Computed values

Si3Ge (space group P-4m2) in which As replaces 0.694% of the Si atoms (2.5×10²⁰ cm⁻³) (ordered alloy, periodic array of neutral dopants, site beside 2 Si and 2 Ge, at the undoped r2SCAN lattice, site symmetry mm2, no spin-orbit coupling) was studied in LAK on r2SCAN geometries (remark: not checked against measurements; another form is close in energy, and other methods may prefer it), where its EF − EC (rigid-band approximation, undoped host at the same electron concentration) equals 0.226 eV and its density of states at the Fermi energy for a rigid-band model of the pristine host with equal electron density equals 2.7e+21 per eV per cm³.